Simulation summary

| Formula | Space group | Case | Theory | Remark | Result |
|---|---|---|---|---|---|
| monoclinic AlGaN<sub>4</sub>Sc<sub>2</sub> | No. 12 | +2.4% isotropic strain within the (001) plane | HSE06 | - | calculated lowest direct bandgap 2.632 eV |
| tetragonal CaPt<sub>2</sub>Y | No. 123 | uniaxial strain ε = +1.5% along [001] | HSE06 | doubtful | mean Fermi velocity ⟨v<sub>F</sub>⟩ 6.511 10⁵ m/s |
| orthorhombic Co<sub>2</sub>Ta<sub>3</sub>W | No. 42 | +1.5% isotropic strain within the (001) plane | MACE-MPA-0 (machine-learned potential) | without LO-TO splitting | highest Γ-point phonon frequency 210 cm-1 |
| orthorhombic Ag<sub>8</sub>CuNi | No. 65 | - | r2SCAN | - | volume 16.0 Å³/atom |
| CdZrNi2 | P4/mmm | - | r2SCAN | - | volume 15.7 Å³/atom |
| rhombohedral CuO<sub>6</sub>Sn<sub>2</sub>Zn | No. 146 | - | r2SCAN | doubtful: the run may have ended in a false, metastable or unconverged electronic or spin state; without LO-TO splitting | highest Γ-point phonon frequency 688 cm-1 |
| cubic NiTi<sub>3</sub> | No. 223 | - | HSE06 | - | calculated band gap 0.00 eV |
| tetragonal H<sub>4</sub>PdSr<sub>2</sub> | No. 139 | - | PET-MAD-S 1.6 (machine-learned potential) | - | volume 14.8 Å³/atom |
| tetragonal Ba<sub>5</sub>Ca | No. 123 | - | HSE06 | - | calculated band gap 0.00 eV |
| rhombohedral B<sub>2</sub>Ga<sub>5</sub>InSb<sub>8</sub> | No. 160 | uniaxial strain ε = -1% along [11-20] | MACE-MPA-0+D3(BJ) (machine-learned potential) | - | lowest ω<sub>opt</sub>(Γ) (< 0 if imaginary) 20.34 cm-1 |
| cubic HgInSc<sub>2</sub> | No. 225 | - | HSE06 | - | calculated band gap 0.00 eV |
| trigonal C<sub>2</sub>SiZr | No. 156 | pressure: 5 GPa | PET-OMat-S+D3(BJ) (machine-learned potential) | - | volume 12.9 Å³/atom |
| monoclinic ordered Mo<sub>0.75</sub>W<sub>0.25</sub>O<sub>3</sub> | No. 8 | pressure: 6 GPa | r2SCAN | - | cell length a 10.59 Å; b-axis length 10.58 Å; unit-cell parameter c 3.866 Å; ρ 5.092 g/cm3; mean nearest-neighbor separation 1.753 Å; minimum first-shell distance around Mo 1.722 Å |
| orthorhombic BeCd<sub>4</sub>Se<sub>3</sub>Te<sub>2</sub> | No. 44 | pressure: 1 GPa | HSE06 | - | calculated lowest direct bandgap 1.430 eV |
| Ga2Al3P3As2 | R3m | +1% biaxial strain in the (0001) plane | r2SCAN+rVV10 | - | calculated band gap 1.58 eV |
| Sr4SnSi2GeO12 | P1 | - | r2SCAN+rVV10 | - | calculated band gap 3.41 eV |